Compound, Space group, Method, Computed band-gap energy [eV]
Ba4PdO6, "R-3c, #167", HSE06@PBE, 2.83